| crystal | space group | system | method | result |
|---|---|---|---|---|
| Pd7Cd | Fm-3m | +1.2% uniaxial strain along [110] | PBEsol | N(E) within ~0.2 eV of E_F 1.446 states/eV per atom; total energy per atom referenced to zero strain 0.945 meV per atom; uniaxial stress (tension positive) 1.588 GPa |
| WO2 | Fm-3m | at 10 GPa | LDA | N(E) within ~0.2 eV of E_F 1.266 states/eV per atom; mean Fermi velocity ⟨v_F⟩ 2.291 10⁵ m/s |
| LuCuGe | P63mc | - | PBEsol | N(E) within ~0.2 eV of E_F 0.148 states/eV per atom; G_Hill 70.94 GPa; E_Hill 174.4 GPa; elastic modulus C11 213.6 GPa; elastic modulus C12 78.60 GPa; elastic modulus C13 63.10 GPa |
| TaNbSiC3 | P3m1 | on the lattice of TaCrSiC3 | SCAN+rVV10 | N(E) within ~0.2 eV of E_F 0.391 states/eV per atom |
| LaSc2InN4 | P4/mmm | - | PBEsol | N(E) within ~0.2 eV of E_F 0.174 states/eV per atom |
| Ni3Rh | Pm-3m | - | PBEsol | N(E) within ~0.2 eV of E_F 1.706 states/eV per atom; mean Fermi velocity ⟨v_F⟩ 2.382 10⁵ m/s; spin polarisation of the electronic states near the Fermi level -44.45 %; G_Hill 105.5 GPa; E_Hill 275.3 GPa; elastic modulus C11 319.7 GPa |
| TiAuZn2 | P4/mmm | - | LDA | N(E) within ~0.2 eV of E_F 0.919 states/eV per atom; mean Fermi velocity ⟨v_F⟩ 3.656 10⁵ m/s |
| epsilon1-Cu3Ge | Pmmn | -1.5% uniaxial strain along [001] | vdW-DF3-opt1 | N(E) within ~0.2 eV of E_F 0.267 states/eV per atom; total energy per atom referenced to zero strain 1.005 meV per atom; uniaxial stress (tension positive) -1.530 GPa |
| TaNiGe | P-62m | - | optPBE-vdW | N(E) within ~0.2 eV of E_F 0.789 states/eV per atom |
| Hf3Sb | Pm-3m | - | rSCAN | N(E) within ~0.2 eV of E_F 0.977 states/eV per atom; mean Fermi velocity ⟨v_F⟩ 3.389 10⁵ m/s |
| Ca2CuO3 | Immm | on the lattice of Sr2CuO3 | PBEsol | N(E) within ~0.2 eV of E_F 0.129 states/eV per atom |
| Si3C | C2/m | +1.5% biaxial strain in the (001) plane, other dimensions held | optB86b-vdW | N(E) within ~0.2 eV of E_F 0.258 states/eV per atom |